Relaxed structures from a DFT study of an N vacancy near the interface of Si3N4 on the polar faces of GaN

They can include metastable forms and reference structures, such as a clean host or a free molecule. Learned potentials proposed many of the starting structures, and made any amorphous part.

A periodic cell (Ga75H21N145Si50, charge +2, net moment 1 μB), relaxed in r2SCAN:
291
Lattice="11.4786 0 0 -0.4415 11.4701 0 -0.2932 -0.2245 23.9293" pbc="T T T"
H 7.28 10.27 0.006
N 10.201 1.267 0.404
N 0.081 6.625 0.549
N 9.232 4.379 0.606
N 7.019 1.957 0.769
N 6.176 4.974 0.75
N 3.086 5.764 0.84
N 2.201 8.849 0.829
N 10.571 9.642 0.767
N 4.326 11.088 0.768
N 1.715 0.43 0.879
N 3.877 2.707 0.851
N 0.807 3.566 0.924
N 8.342 7.351 0.916
N 5.296 8.077 0.884
N 7.449 10.398 0.993
Ga 8.752 2.495 1.244
Ga 10.167 7.847 1.349
Ga 9.257 10.97 1.306
Ga 6.557 0.266 1.436
Ga 0.422 1.666 1.401
Ga 5.734 3.168 1.411
Ga 10.97 4.894 1.426
Ga 7.887 5.552 1.441
Ga 4.784 6.261 1.407
Ga 1.829 7.024 1.384
Ga 0.874 10.16 1.392
Ga 3.421 0.899 1.471
Ga 2.661 4.09 1.52
Ga 3.951 9.336 1.491
Ga 7.03 8.607 1.558
N 8.824 2.506 3.251
N 10.987 4.835 3.337
N 10.136 7.849 3.304
N 9.248 10.943 3.28
N 6.559 0.196 3.387
N 3.499 0.946 3.411
N 0.38 1.736 3.351
N 5.684 3.258 3.364
N 2.605 4.004 3.436
N 7.909 5.544 3.357
N 4.841 6.314 3.374
N 1.724 7.085 3.356
N 3.937 9.363 3.408
N 0.844 10.123 3.357
N 7.031 8.61 3.456
Ga 1.711 0.445 4.005
Ga 10.109 1.236 3.997
Ga 7.038 1.993 3.96
Ga 3.936 2.73 4.045
Ga 0.827 3.513 4.006
Ga 9.234 4.266 3.987
Ga 6.132 5.03 4.015
Ga 3.057 5.812 4.007
Ga -0.025 6.605 4.021
Ga 8.38 7.332 4.011
Ga 2.152 8.861 4.027
Ga 10.555 9.65 3.974
Ga 7.48 10.426 4.001
Ga 5.256 8.081 4.056
Ga 4.374 11.153 4.059
N 7.028 1.988 5.927
N 9.234 4.275 5.933
N 10.549 9.65 5.931
N 1.708 0.457 5.967
N 10.111 1.225 5.954
N 3.925 2.742 5.988
N 0.829 3.512 5.957
N 6.137 5.034 5.957
N 3.044 5.807 5.961
N -0.044 6.584 5.963
N 8.364 7.343 5.95
N 5.247 8.094 5.988
N 2.15 8.876 5.972
N 7.475 10.415 5.951
N 4.364 11.159 6
Ga 6.581 0.209 6.598
Ga 3.468 0.965 6.628
Ga 0.398 1.732 6.626
Ga 8.781 2.494 6.589
Ga 5.697 3.246 6.596
Ga 2.597 4.024 6.607
Ga 10.998 4.791 6.594
Ga 7.904 5.555 6.566
Ga 4.808 6.301 6.606
Ga 1.732 7.087 6.601
Ga 10.122 7.879 6.598
Ga 7.024 8.624 6.573
Ga 3.916 9.369 6.614
Ga 0.827 10.15 6.625
Ga 9.234 10.911 6.609
N 8.771 2.5 8.541
N 5.682 3.242 8.55
N 11.006 4.794 8.546
N 7.893 5.571 8.504
N 1.732 7.089 8.544
N 10.124 7.907 8.548
N 7.01 8.629 8.518
N 6.561 0.198 8.56
N 3.459 0.97 8.583
N 0.403 1.73 8.599
N 2.591 4.021 8.569
N 4.802 6.29 8.555
N 3.907 9.357 8.555
N 0.831 10.151 8.597
N 9.228 10.91 8.569
Ga 9.217 4.305 9.126
Ga -0.042 6.605 9.139
Ga 8.35 7.361 9.121
Ga 5.25 8.084 9.143
Ga 10.099 1.229 9.191
Ga 7.005 1.98 9.188
Ga 3.913 2.752 9.216
Ga 0.843 3.516 9.24
Ga 6.143 5.022 9.161
Ga 3.028 5.802 9.203
Ga 2.147 8.862 9.223
Ga 7.456 10.399 9.182
Ga 4.332 11.143 9.171
Ga 1.72 0.446 9.284
Ga 10.558 9.68 9.281
N 8.359 7.388 11.04
N 10.071 1.246 11.133
N 9.204 4.347 11.052
N 6.149 4.992 11.12
N -0.051 6.64 11.062
N 5.256 8.044 11.086
N 4.281 11.096 11.11
N 6.995 1.964 11.164
N 3.907 2.761 11.186
N 0.833 3.531 11.248
N 3.015 5.801 11.166
N 2.152 8.834 11.186
N 7.433 10.398 11.153
N 1.728 0.435 11.277
N 10.561 9.745 11.32
Ga 10.964 4.875 11.649
Ga 6.48 0.155 11.709
Ga 8.78 2.567 11.684
Ga 7.882 5.636 11.704
Ga 4.809 6.253 11.717
Ga 10.104 7.902 11.742
Ga 7.009 8.594 11.703
Ga 3.94 9.285 11.742
Ga 5.681 3.228 11.779
Ga 1.678 7.056 11.814
Ga 3.503 0.962 11.858
Ga 0.353 1.712 11.854
Ga 2.609 4.046 11.896
Ga 9.131 11.002 11.854
Ga 0.93 10.108 12.001
H 0.205 1.525 13.393
N 6.074 -0.026 13.54
H 3.818 1.153 13.457
N 8.931 2.952 13.538
N 10.782 5.206 13.588
N 8.071 5.794 13.627
N 4.998 6.101 13.637
N 10.015 7.817 13.649
N 6.99 8.292 13.601
N 4.063 8.681 13.743
N 2.96 4.267 13.837
N 1.418 7.105 13.753
N 9.005 -0.01 13.921
N 5.559 3.147 13.904
H -0.04 4.523 13.992
N 1.556 9.805 13.961
H 6.537 3.374 14.125
Si 9.13 4.576 14.057
H 4.269 9.626 14.109
Si 8.411 7.43 14.157
Si 5.502 7.626 14.201
Si -0.211 6.824 14.291
H 0.439 2.647 14.434
Si 4.583 4.651 14.417
Si 2.391 8.341 14.477
H 9.297 10.961 14.468
Si 5.559 1.315 14.55
Si 6.939 11.173 14.601
Si 8.802 1.705 14.686
N 0.514 3.396 15.132
N 7.221 1.373 15.253
Si 2.107 3.937 15.301
Si 0.891 10.594 15.256
N 1.492 0.809 15.5
N 9.163 4.323 15.724
N 10.667 10.615 15.701
N 4.614 0.487 15.909
N 10.063 1.813 15.886
N 3.27 2.781 15.897
N 5.709 7.663 15.912
N 8.486 7.874 15.87
N 6.576 10.193 15.926
Si 10.565 3.434 16.126
N -0.376 6.769 16.061
N 4.652 4.839 16.156
N 2.801 8.052 16.162
Si -0.138 0.787 16.272
Si 2.968 1.185 16.304
H 9.037 5.135 16.313
N 1.894 5.265 16.401
Si 7.054 8.616 16.437
Si 9.822 7.589 16.916
Si 4.376 7.964 16.875
N 1.32 10.07 16.907
Si 5.264 10.895 16.911
H 6.303 2.117 17.035
Si 4.42 3.371 17.07
Si 3.377 5.445 17.232
Si 0.449 5.677 17.207
Si -0.335 10.197 17.321
N 4.253 9.601 17.52
N 10.973 4.144 17.602
Si 2.515 9.17 17.615
N 5.583 2.362 17.724
H 6.787 6.293 17.762
N -0.154 0.327 18.003
N 2.51 1.421 17.957
N 10.407 8.869 17.979
N 9.419 6.427 18.105
N 4.032 6.754 18.084
N 7.144 8.828 18.141
N 6.874 0.176 18.163
H 1.978 0.652 18.343
N 3.325 4.052 18.264
Si 7.875 6.054 18.716
Si 9.699 3.832 18.826
N 0.694 6.428 18.787
H 8.522 1.93 18.871
Si 7.418 10.416 18.856
Si 2.43 2.788 19.007
N 8.022 4.377 19.037
Si 5.9 1.303 19.128
N 9.485 2.141 19.123
N 2.084 8.802 19.309
Si 10.363 0.674 19.421
Si 10.558 6.428 19.431
N 9.03 10.643 19.498
Si 6.576 8.208 19.701
Si 10.173 9.257 19.672
Si 4.242 6.526 19.827
N 4.948 0.024 19.919
N 0.917 2.816 19.99
Si 1.822 7.133 19.995
N 10.367 4.835 20.063
N 5.281 5.015 20.171
N 7.519 6.883 20.22
N 4.963 8.07 20.214
N 3.52 2.425 20.267
N 6.203 2.561 20.326
Si 6.945 4.117 20.339
N 6.672 9.849 20.293
N 9.961 7.727 20.351
N 2.15 0.253 20.519
Si 1.757 10 20.579
Si 4.719 3.474 20.74
N 0.019 9.807 20.665
Si 3.743 0.808 20.79
Si 4.817 9.813 20.777
Si -0.041 3.92 20.909
Si 1.111 1.446 21.133
N 10.972 0.81 21.185
H -0.361 10.586 21.212
Si 8.713 7.396 21.468
H 0.381 8.157 21.492
N 0.843 7.243 21.571
N 3.18 9.852 21.662
Si 7.274 10.137 21.9
N 8.354 0.324 22.148
N 7.372 4.34 22.078
N 10.274 3.052 22.331
N 0.654 4.745 22.262
N 8.217 8.782 22.285
N 4.497 3.682 22.435
N 9.567 6.079 22.395
N 5.558 10.189 22.382
N 4.101 0.941 22.462
Si 9.826 1.201 22.487
H 7.573 0.838 22.577
N 1.697 2.235 22.586
H 5.526 6.141 22.574
Si -0.118 6.234 22.671
Si 8.96 4.466 22.784
Si 5.799 4.734 22.934
Si 4.071 10.826 22.946
Si 3.473 2.401 23.06
Si 0.514 3.318 23.18
H 1.968 8.613 23.737
H 10.215 9.397 23.674
H 7.992 7.28 23.837
H 5.039 7.909 23.794

A periodic cell (Ga75H21N145Si50, charge +2, net moment 1 μB), relaxed in r2SCAN:
291
Lattice="11.4786 0 0 -0.4415 11.4701 0 -0.2932 -0.2245 23.9293" pbc="T T T"
H 7.401 10.2 0.009
N 10.221 1.234 0.401
N 9.256 4.356 0.604
N 0.113 6.604 0.599
N 6.209 4.948 0.731
N 1.742 0.395 0.835
N 7.039 1.937 0.763
N 3.104 5.744 0.819
N 2.225 8.826 0.847
N 10.598 9.615 0.806
N 4.36 11.058 0.763
N 3.899 2.677 0.855
N 0.827 3.538 0.93
N 5.323 8.052 0.883
N 8.359 7.318 0.955
N 7.48 10.37 1.001
Ga 8.775 2.46 1.244
Ga 9.283 10.944 1.336
Ga 6.589 0.239 1.429
Ga 0.461 1.619 1.4
Ga 5.755 3.141 1.414
Ga 10.992 4.859 1.447
Ga 4.808 6.234 1.399
Ga 1.863 7.006 1.42
Ga 10.189 7.829 1.388
Ga 0.901 10.152 1.413
Ga 3.427 0.862 1.472
Ga 2.684 4.068 1.52
Ga 7.907 5.512 1.465
Ga 3.976 9.314 1.498
Ga 7.045 8.59 1.581
N 8.842 2.487 3.25
N 10.15 7.829 3.328
N 9.266 10.926 3.301
N 6.579 0.177 3.382
N 3.518 0.925 3.41
N 0.4 1.715 3.35
N 5.701 3.24 3.362
N 2.623 3.987 3.433
N 11.003 4.814 3.35
N 7.924 5.519 3.373
N 4.857 6.293 3.365
N 1.746 7.065 3.374
N 3.956 9.344 3.411
N 0.861 10.102 3.374
N 7.046 8.591 3.472
Ga 1.729 0.426 4.014
Ga 10.13 1.221 4.007
Ga 7.055 1.973 3.963
Ga 3.953 2.708 4.045
Ga 0.847 3.489 4.012
Ga 9.25 4.242 4.001
Ga 6.144 5.009 4.024
Ga 3.078 5.79 4.021
Ga -0.007 6.584 4.037
Ga 8.392 7.311 4.03
Ga 2.17 8.847 4.04
Ga 10.575 9.634 3.995
Ga 7.496 10.411 4.015
Ga 5.27 8.06 4.064
Ga 4.393 11.137 4.062
N 7.038 1.977 5.927
N 9.245 4.262 5.941
N 10.56 9.638 5.944
N 1.72 0.446 5.973
N 10.123 1.215 5.96
N 3.936 2.731 5.985
N 0.843 3.499 5.958
N 6.146 5.023 5.959
N 3.057 5.793 5.966
N -0.032 6.571 5.973
N 8.374 7.33 5.962
N 5.256 8.081 5.992
N 2.163 8.864 5.979
N 7.484 10.404 5.959
N 4.376 11.148 6.001
Ga 6.59 0.2 6.606
Ga 3.479 0.956 6.633
Ga 0.41 1.722 6.634
Ga 8.79 2.481 6.596
Ga 5.705 3.235 6.601
Ga 2.609 4.011 6.616
Ga 11.011 4.777 6.602
Ga 7.912 5.542 6.574
Ga 4.818 6.289 6.616
Ga 1.746 7.076 6.61
Ga 10.133 7.868 6.609
Ga 7.032 8.614 6.581
Ga 3.927 9.36 6.62
Ga 0.84 10.141 6.634
Ga 9.244 10.902 6.617
N 8.775 2.495 8.543
N 11.013 4.786 8.549
N 7.896 5.564 8.508
N 1.74 7.084 8.546
N 7.012 8.626 8.523
N 6.563 0.198 8.564
N 3.464 0.971 8.585
N 0.408 1.725 8.601
N 5.683 3.24 8.55
N 2.597 4.017 8.57
N 4.807 6.286 8.557
N 10.129 7.902 8.553
N 3.912 9.354 8.556
N 0.838 10.147 8.601
N 9.231 10.906 8.573
Ga 9.224 4.3 9.128
Ga -0.033 6.6 9.139
Ga 8.353 7.356 9.121
Ga 5.25 8.079 9.148
Ga 10.105 1.226 9.194
Ga 7.006 1.984 9.193
Ga 3.915 2.753 9.233
Ga 0.853 3.51 9.249
Ga 6.143 5.018 9.169
Ga 3.033 5.797 9.216
Ga 2.153 8.856 9.229
Ga 7.457 10.398 9.186
Ga 4.331 11.141 9.173
Ga 1.726 0.443 9.29
Ga 10.563 9.679 9.283
N 8.354 7.391 11.037
N 10.073 1.246 11.132
N 9.207 4.347 11.052
N 6.144 4.999 11.123
N -0.046 6.64 11.058
N 5.247 8.047 11.086
N 4.27 11.102 11.108
N 6.991 1.981 11.163
N 3.901 2.772 11.197
N 0.835 3.528 11.247
N 3.015 5.803 11.166
N 2.153 8.835 11.187
N 7.424 10.407 11.156
N 1.728 0.437 11.277
N 10.561 9.749 11.316
Ga 10.973 4.873 11.639
Ga 6.467 0.176 11.695
Ga 8.78 2.565 11.682
Ga 7.879 5.633 11.697
Ga 4.802 6.256 11.732
Ga 10.107 7.903 11.723
Ga 6.998 8.598 11.694
Ga 3.938 9.291 11.746
Ga 5.67 3.242 11.798
Ga 1.683 7.054 11.821
Ga 9.128 11.006 11.847
Ga 3.497 0.976 11.865
Ga 0.354 1.715 11.858
Ga 2.598 4.061 11.947
Ga 0.933 10.111 11.999
H 0.21 1.515 13.397
N 6.035 0.043 13.518
H 3.791 1.182 13.471
N 8.961 2.946 13.531
N 10.804 5.206 13.577
N 8.085 5.78 13.616
N 4.995 6.108 13.648
N 10.01 7.818 13.624
N 6.976 8.284 13.585
N 2.892 4.312 13.844
N 1.406 7.127 13.755
N 4.064 8.691 13.754
N 8.979 0.016 13.917
N 5.516 3.183 13.914
H -0.015 4.528 13.987
Si 9.158 4.57 14.03
N 1.568 9.82 13.957
Si 8.403 7.424 14.107
H 4.265 9.636 14.12
H 6.482 3.428 14.162
Si 5.497 7.619 14.204
Si -0.212 6.832 14.265
H 0.455 2.633 14.449
Si 4.487 4.679 14.413
Si 5.509 1.369 14.545
Si 2.39 8.341 14.47
H 9.251 10.963 14.469
Si 6.899 11.243 14.562
Si 8.794 1.724 14.695
N 7.199 1.421 15.243
N 0.52 3.379 15.151
Si 0.867 10.585 15.24
Si 2.11 3.944 15.305
N 1.468 0.789 15.531
N 9.213 4.32 15.697
N 10.636 10.604 15.69
N 8.464 7.916 15.799
N 6.51 10.233 15.845
N 4.584 0.494 15.915
N 10.048 1.802 15.925
N 3.248 2.765 15.919
N 5.727 7.668 15.929
N -0.423 6.777 16.041
Si 10.588 3.417 16.127
N 4.549 4.861 16.173
H 9.173 5.17 16.235
N 2.813 8.016 16.169
Si -0.15 0.766 16.288
Si 2.938 1.194 16.33
Si 7.056 8.696 16.349
N 1.818 5.27 16.483
H 7.069 5.438 16.714
Si 9.747 7.571 16.854
Si 4.383 7.913 16.888
N 1.276 9.993 16.872
Si 5.233 10.903 16.866
H 6.256 2.161 17.064
Si 4.353 3.375 17.075
Si 0.353 5.715 17.226
Si 3.301 5.435 17.299
Si -0.369 10.15 17.293
Si 2.538 9.17 17.549
N 4.265 9.584 17.506
N 10.945 4.142 17.627
N 5.534 2.393 17.753
N 10.306 8.841 17.941
N -0.142 0.262 18.022
N 2.477 1.382 17.99
Si 7.655 5.67 18.028
N 9.222 6.366 17.964
N 7.258 9.019 18.025
N 6.854 0.224 18.125
N 4.01 6.718 18.152
N 3.284 4.04 18.319
H 1.933 0.617 18.365
H 8.585 1.801 18.782
Si 9.679 3.723 18.806
N 0.344 6.575 18.83
Si 7.426 10.528 18.825
N 7.991 4.22 18.902
Si 2.415 2.757 19.03
N 6.709 6.657 19.008
Si 5.866 1.282 19.109
N 9.505 2.055 19.141
N 2.09 8.844 19.252
Si 10.169 6.323 19.385
Si 6.62 8.278 19.443
Si 10.427 0.638 19.468
Si 5.079 6.434 19.516
N 9.027 10.669 19.509
Si 9.943 9.202 19.578
N 4.936 -0.038 19.898
Si 0.933 7.745 19.95
N 0.894 2.781 20.026
N 10.232 4.754 20.087
N 5.38 4.837 20.162
N 5.08 8.061 20.215
N 3.528 2.357 20.272
Si 7.003 3.993 20.291
N 9.559 7.671 20.28
N 6.748 9.852 20.259
N 6.245 2.44 20.364
N 0.06 9.316 20.525
N 2.117 0.187 20.559
Si 1.87 9.984 20.592
Si 3.744 0.743 20.79
Si 4.764 3.354 20.764
Si 4.885 9.755 20.774
Si -0.09 3.897 20.925
N 10.999 0.714 21.216
Si 1.102 1.401 21.178
H -0.31 9.201 21.471
N 0.957 7.177 21.638
Si 8.639 7.476 21.749
N 3.237 9.809 21.668
H 1.818 6.653 21.813
Si 7.32 10.233 21.879
N 7.436 4.304 22.029
N 8.339 0.419 22.093
N 10.304 3.016 22.327
N 0.626 4.728 22.276
H 7.551 0.973 22.445
N 4.54 3.623 22.441
N 8.424 9.034 22.369
N 5.611 10.188 22.359
N 4.109 0.898 22.456
Si 9.848 1.172 22.492
H 5.556 6.084 22.526
N 9.62 6.099 22.459
N 1.726 2.22 22.591
Si -0.126 6.212 22.745
Si 8.996 4.444 22.787
Si 5.843 4.689 22.914
Si 4.122 10.803 22.95
Si 3.492 2.359 23.071
Si 0.537 3.29 23.189
H 10.197 9.394 23.717
H 5.072 7.89 23.793
H 1.978 8.603 23.755
H 7.96 7.175 23.876

A periodic cell (Ga75H21N145Si50, charge +3), relaxed in r2SCAN:
291
Lattice="11.4786 0 0 -0.4415 11.4701 0 -0.2932 -0.2245 23.9293" pbc="T T T"
H 7.343 10.193 0.009
N 10.22 1.215 0.407
N 9.22 4.276 0.665
N 4.337 11.004 0.745
N 1.729 0.345 0.833
N 7.016 1.89 0.777
N 6.193 4.917 0.767
N 3.9 2.644 0.87
N 3.075 5.705 0.877
N 0.017 6.446 0.88
N 5.297 8.013 0.898
N 2.18 8.757 0.905
N 10.573 9.577 0.914
N 0.825 3.495 0.962
N 8.345 7.288 0.978
N 7.457 10.337 1.001
Ga 8.747 2.411 1.271
Ga 9.262 10.913 1.345
Ga 6.561 0.197 1.44
Ga 0.458 1.581 1.4
Ga 5.747 3.105 1.44
Ga 4.782 6.2 1.427
Ga 3.413 0.822 1.467
Ga 7.896 5.485 1.496
Ga 1.823 6.942 1.508
Ga 10.155 7.791 1.507
Ga 3.943 9.267 1.507
Ga 0.881 10.112 1.463
Ga 2.675 4.021 1.562
Ga 10.942 4.727 1.575
Ga 7.027 8.552 1.582
N 8.815 2.451 3.277
N 9.238 10.9 3.318
N 6.552 0.144 3.392
N 3.5 0.895 3.412
N 0.384 1.679 3.36
N 5.686 3.212 3.384
N 7.906 5.492 3.405
N 4.837 6.264 3.393
N 1.724 7.029 3.448
N 10.12 7.8 3.423
N 3.931 9.314 3.422
N 0.844 10.075 3.418
N 2.605 3.95 3.471
N 10.974 4.744 3.457
N 7.022 8.563 3.479
Ga 1.714 0.4 4.026
Ga 10.111 1.192 4.016
Ga 7.033 1.937 3.975
Ga 9.21 4.2 4.049
Ga 6.124 4.983 4.041
Ga 10.551 9.616 4.025
Ga 7.472 10.382 4.02
Ga 3.939 2.674 4.058
Ga 0.834 3.439 4.057
Ga 3.064 5.754 4.054
Ga -0.034 6.54 4.084
Ga 8.356 7.285 4.066
Ga 5.248 8.036 4.073
Ga 2.152 8.818 4.07
Ga 4.369 11.105 4.068
N 7.016 1.956 5.94
N 1.702 0.43 5.985
N 10.104 1.199 5.972
N 3.92 2.71 5.998
N 0.828 3.475 5.996
N 9.215 4.243 5.982
N 6.123 5.006 5.978
N 3.041 5.772 5.997
N -0.055 6.55 6.016
N 8.342 7.314 5.995
N 5.234 8.065 6.004
N 2.143 8.847 6.008
N 10.539 9.626 5.973
N 7.46 10.385 5.969
N 4.354 11.128 6.01
Ga 6.568 0.182 6.604
Ga 3.46 0.939 6.631
Ga 0.39 1.699 6.643
Ga 8.767 2.459 6.604
Ga 5.687 3.219 6.604
Ga 2.595 3.99 6.628
Ga 10.989 4.754 6.617
Ga 7.884 5.527 6.593
Ga 4.801 6.276 6.627
Ga 1.726 7.056 6.621
Ga 10.106 7.852 6.619
Ga 7.004 8.601 6.592
Ga 3.909 9.342 6.627
Ga 0.821 10.127 6.639
Ga 9.218 10.889 6.619
N 8.754 2.489 8.549
N 7.871 5.563 8.526
N 6.984 8.622 8.536
N 6.543 0.191 8.568
N 3.444 0.967 8.585
N 0.389 1.718 8.609
N 5.666 3.238 8.555
N 2.582 4.012 8.583
N 10.994 4.78 8.567
N 4.789 6.289 8.574
N 1.721 7.079 8.56
N 10.102 7.896 8.567
N 3.894 9.348 8.569
N 0.819 10.146 8.612
N 9.205 10.904 8.574
Ga 9.199 4.295 9.118
Ga -0.055 6.597 9.132
Ga 8.324 7.356 9.124
Ga 10.084 1.222 9.183
Ga 6.988 1.98 9.18
Ga 3.902 2.747 9.218
Ga 0.835 3.504 9.241
Ga 6.121 5.016 9.17
Ga 3.018 5.794 9.21
Ga 5.23 8.078 9.16
Ga 2.133 8.852 9.212
Ga 7.436 10.391 9.18
Ga 4.312 11.141 9.153
Ga 1.708 0.447 9.278
Ga 10.537 9.677 9.262
N 9.183 4.357 11.042
N 8.318 7.405 11.045
N 10.055 1.258 11.116
N 6.118 5.012 11.127
N -0.064 6.655 11.057
N 5.218 8.065 11.121
N 4.248 11.117 11.095
N 6.974 1.984 11.151
N 3.893 2.774 11.183
N 0.822 3.536 11.242
N 3.003 5.814 11.164
N 2.132 8.844 11.186
N 7.409 10.405 11.152
N 1.714 0.458 11.279
N 10.536 9.76 11.295
Ga 10.952 4.878 11.603
Ga 6.457 0.179 11.657
Ga 8.761 2.574 11.655
Ga 7.856 5.641 11.681
Ga 4.783 6.266 11.742
Ga 10.076 7.918 11.695
Ga 6.973 8.611 11.715
Ga 3.908 9.32 11.706
Ga 3.488 0.992 11.836
Ga 0.327 1.731 11.84
Ga 5.662 3.25 11.775
Ga 1.671 7.058 11.787
Ga 9.113 11.02 11.823
Ga 2.593 4.062 11.908
Ga 0.892 10.13 11.927
H 0.15 1.535 13.376
N 6.029 0.004 13.477
H 3.874 1.219 13.468
N 8.928 2.967 13.505
N 10.771 5.225 13.53
N 8.053 5.797 13.602
N 9.976 7.847 13.598
N 6.933 8.297 13.627
N 4.976 6.122 13.665
N 1.383 7.147 13.75
N 2.934 4.287 13.793
N 8.994 0.034 13.858
N 5.543 3.192 13.884
H -0.041 4.558 13.948
N 3.999 8.687 13.886
N 1.538 9.879 13.906
Si 9.129 4.588 13.998
H 6.514 3.42 14.123
Si 8.379 7.429 14.102
Si -0.258 6.84 14.204
Si 5.459 7.619 14.247
H 4.22 9.657 14.164
H 0.411 2.689 14.362
Si 4.522 4.662 14.391
Si 2.291 8.404 14.412
H 9.262 10.99 14.421
Si 5.485 1.36 14.469
Si 6.919 11.235 14.485
Si 8.776 1.732 14.649
N 0.503 3.421 15.08
Si 0.857 10.738 15.134
N 7.184 1.401 15.189
Si 2.126 3.906 15.216
N 1.457 0.937 15.421
N 10.66 10.671 15.645
N 9.194 4.345 15.666
N 8.474 7.892 15.804
N 6.604 10.252 15.803
N 4.624 0.539 15.88
N 10.019 1.826 15.875
N 3.306 2.793 15.88
N -0.412 6.754 15.952
N 5.683 7.682 15.992
Si 10.559 3.43 16.065
Si -0.153 0.843 16.242
N 4.642 4.87 16.181
H 9.148 5.197 16.2
Si 2.94 1.234 16.285
N 1.892 5.257 16.35
Si 7.08 8.706 16.336
N 2.65 8.079 16.502
H 7.231 5.465 16.803
Si 9.818 7.602 16.82
N 1.362 10.275 16.758
Si 5.414 11.052 16.801
Si 4.364 8.035 16.941
Si 0.384 5.624 17.048
H 6.351 2.191 17.056
Si 4.429 3.35 17.053
Si 3.342 5.345 17.222
Si -0.299 10.243 17.245
N 4.386 9.739 17.367
N 10.996 4.123 17.549
Si 2.69 9.671 17.476
N 5.613 2.391 17.738
N 10.478 8.868 17.882
N -0.112 0.349 17.967
N 2.49 1.418 17.951
N 9.387 6.419 17.982
N 7.298 9.047 17.994
N 6.963 0.261 18.121
Si 7.808 5.731 18.116
N 3.783 6.74 18.245
H 1.88 0.695 18.306
N 3.346 4.028 18.284
Si 2.063 7.515 18.32
N 0.679 6.552 18.533
Si 9.825 3.808 18.844
Si 7.532 10.538 18.823
H 8.633 1.948 18.979
Si 2.474 2.77 19.035
N 8.136 4.308 19.025
N 6.719 6.688 18.996
N 2.217 9.053 19.027
Si 5.937 1.287 19.109
N 9.609 2.142 19.185
Si 10.485 6.472 19.321
Si 6.644 8.323 19.396
Si 10.48 0.678 19.452
N 9.133 10.673 19.469
Si 5.127 6.432 19.598
Si 10.175 9.239 19.571
N 4.991 -0.034 19.867
N 10.51 4.909 20.008
N 0.99 2.871 20.056
N 5.081 8.099 20.136
N 3.625 2.351 20.226
N 5.433 4.836 20.173
N 9.724 7.714 20.214
N 6.809 9.849 20.236
Si 7.079 3.995 20.342
N 6.321 2.444 20.352
N 2.172 0.238 20.535
N 0.092 9.699 20.515
Si 1.813 9.983 20.504
Si 3.79 0.735 20.777
Si 4.831 3.339 20.781
Si 4.896 9.78 20.753
Si 0.044 4.03 20.971
N 11.054 0.775 21.215
Si 1.165 1.458 21.177
H -0.284 10.411 21.159
N 3.232 9.805 21.579
Si 9.491 7.691 21.938
Si 7.375 10.149 21.874
N 8.4 0.358 22.087
N 7.42 4.24 22.079
H 0.339 8.379 22.061
N 8.407 8.896 22.328
N 5.626 10.154 22.333
N 10.351 3.072 22.352
N 4.567 3.603 22.446
N 0.661 4.888 22.369
N 4.134 0.883 22.45
H 7.604 0.884 22.465
Si 9.886 1.18 22.505
N -0.314 7.772 22.518
N 1.76 2.291 22.595
N 9.518 5.988 22.575
H 5.59 6.057 22.553
Si 8.963 4.388 22.855
Si 4.12 10.768 22.932
Si 5.856 4.658 22.958
Si 3.516 2.347 23.085
Si -0.295 6.188 23.072
Si 0.57 3.365 23.223
H 5.042 7.84 23.809
H 1.909 8.527 23.815
H 10.303 9.29 23.827
H 8.014 7.142 23.893
